Within r2SCAN on HSE06 geometries, C(B)–Hᵢ in h-boron nitride (at the measured lattice, charge +1, spin 1/2, about C3v symmetry, nucleus: B with 3 N at 1.43 to 1.47 Å, 2.9 Å from the atom with the most spin, mean of 6 alike) (remark: this charge is never the stable one; in a test radical the isotropic part was over 25% off the all-electron value) is found to have an isotropic ¹¹B hyperfine coupling constant of -6.91 MHz and a ¹¹B anisotropic hyperfine constant b (A∥ = a + 2b) of 0.90 MHz.